Simulation summary

V<sub>4</sub>Bi<sub>2</sub>GaAlO<sub>16</sub> (space group P1) / WC (remark: doubtful) / harmonic mean of the directional hole effective masses: 1.386 m0
V<sub>2</sub>MgO<sub>6</sub> (space group C2/m) / mBEEF / harmonic mean of the directional hole effective masses: 3.392 m0
In<sub>2</sub>PSb (space group I-42d) / r2SCAN meta-GGA / harmonic mean of the directional hole effective masses: 0.080 m0 / VRH shear modulus G: 28.03 GPa / VRH Young's modulus: 71.79 GPa / C<sub>11</sub>: 79.71 GPa / C<sub>12</sub>: 41.79 GPa / C<sub>13</sub>: 42.30 GPa
Ga2TeSe (space group C2/m), sheet, 2 layers / r2SCAN+rVV10 / harmonic mean of the directional hole effective masses: 2.038 m0
CaKClBr<sub>2</sub> (space group Cmcm) / r2SCAN+D3(BJ)-ATM / harmonic mean of the directional hole effective masses: 1.415 m0
ZrSn4S10 (space group C2/m), sheet, 1 layer / DFT-LDA / harmonic mean of the directional hole effective masses: 0.334 m0
CdCaC<sub>4</sub>N<sub>4</sub>S<sub>4</sub> (space group C2) / GLLB-SC (remark: doubtful) / harmonic mean of the directional hole effective masses: 4.264 m0
Y<sub>2</sub>O<sub>2</sub>BrI (space group P4mm) / r2SCAN+D3(BJ)-ATM (remark: doubtful) / harmonic mean of the directional hole effective masses: 0.729 m0
GaAg<sub>2</sub>BO<sub>4</sub> (space group I-4) / r2SCAN meta-GGA (remark: doubtful) / harmonic mean of the directional hole effective masses: 3.067 m0
Re<sub>2</sub>NiO<sub>8</sub> (space group P-3m1), 2D form, 1 layer / rVV10 / harmonic mean of the directional hole effective masses: 2.501 m0 / maximum atom-resolved spin moment: 1.626 μB
ZrTeS4 (space group P2/m), sheet, 4 layers / r2SCAN+D3(BJ) / harmonic mean of the directional hole effective masses: 0.178 m0
Sn<sub>5</sub>S<sub>8</sub>Se<sub>2</sub> (space group C2/m) / r2SCAN+D3(BJ)-ATM / harmonic mean of the directional hole effective masses: 0.628 m0
RbCsAs<sub>3</sub> (space group Fmmm) / HSE12 / harmonic mean of the directional hole effective masses: 0.552 m0
Zn<sub>2</sub>MgP<sub>2</sub> (space group P-3m1) / GGA-PBEsol / harmonic mean of the directional hole effective masses: 0.282 m0 / VRH shear modulus G: 42.88 GPa / VRH Young's modulus: 109.2 GPa / C<sub>11</sub>: 160.1 GPa / C<sub>12</sub>: 57.75 GPa
NbYN<sub>2</sub>O (space group Ima2) / GGA-PBEsol / harmonic mean of the directional hole effective masses: 1.591 m0 / VRH shear modulus G: 76.76 GPa / VRH Young's modulus: 204.1 GPa / maximum phonon frequency at Γ (simulation cell): 884.0 1/cm / Poisson's ratio ν<sub>H</sub> in the Hill approximation: 0.330 / polycrystalline longitudinal elastic wave velocity v<sub>l</sub>: 7.024 km s⁻¹
MgP<sub>2</sub> (space group Pna2<sub>1</sub>) / WC / harmonic mean of the directional hole effective masses: 0.789 m0